We ran r2SCAN on Sc3S (Cmcm) (remark: without LO-TO splitting) and found that its highest zone-center phonon frequency is 286 cm-1.

We ran r2SCAN on orthorhombic Al3NPAs (Imm2) (remark: without LO-TO splitting) and found that its highest zone-center phonon frequency is 535 cm-1.